| Crystal | Space group | Case | Method | Remark | Result |
|---|---|---|---|---|---|
| MoS4Ti | P-6m2, hexagonal | under an applied pressure of 4 GPa | optB88-vdW | - | density of states at the Fermi level 0.301 states/eV per atom |
| Ir3PtSn4 | R3, rhombohedral | - | DFT-PBEsol | - | density of states at the Fermi level 0.457 states/eV per atom |
| SnGe | P63mc | - | DFT-PBEsol | - | density of states at the Fermi level 0.025 states/eV per atom; energy relative to the zinc blende structure 14.47 meV/atom |
| O6SrZr3 | P4/mmm, tetragonal | cell parameters taken from SrTi3O6 | r²SCAN+rVV10 | doubtful | density of states at the Fermi level 0.437 states/eV per atom |
| HfN2V | P-3m1, trigonal | - | DFT-r2SCAN | - | density of states at the Fermi level 0.358 states/eV per atom; mean Fermi velocity 3.926 10⁵ m/s; spin polarisation near the Fermi level 44.74 %; largest spin moment on one atom 1.458 μB |
| tetragonal BaNi2As2 | I4/mmm | - | PW91 | - | density of states at the Fermi level 0.738 states/eV per atom |
| FeMgO2 | R-3m, rhombohedral | - | DFT-PBEsol | - | density of states at the Fermi level 0.440 states/eV per atom; mean Fermi velocity 2.465 10⁵ m/s; spin polarisation near the Fermi level -100 %; largest spin moment on one atom 3.390 μB |
| COV2 | R-3m, rhombohedral | (0001) biaxial strain, ε_∥ = +2%, ε_⊥ = 0 | DFT-PBE | - | density of states at the Fermi level 0.560 states/eV per atom; mean Fermi velocity 3.789 10⁵ m/s; mean in-plane stress, positive in tension 10.95 GPa |
| CMoN3TaV2 | P3m1, trigonal | -1.2% biaxial strain parallel to (0001) | DFT-r2SCAN | - | density of states at the Fermi level 0.259 states/eV per atom; energy relative to the unstrained cell 6.310 meV/atom; mean in-plane stress, positive in tension -8.809 GPa |
| rocksalt tantalum(IV) carbide | Fm-3m, cubic | +1.5% uniaxial strain parallel to [111] | LAK | - | density of states at the Fermi level 0.298 states/eV per atom; mean Fermi velocity 10.36 10⁵ m/s |
| CuO | P63mc | - | DFT (LDA) | - | density of states at the Fermi level 1.056 states/eV per atom; mean Fermi velocity 2.573 10⁵ m/s |
| Br4FeMn | - | atomically thin sheet, uniaxial strain of +1% in the sheet plane, transverse to the shortest primitive vector | DFT (LDA) | - | density of states at the Fermi level 1.081 states/eV per atom; spin polarisation near the Fermi level -99.98 %; largest spin moment on one atom 4.323 μB |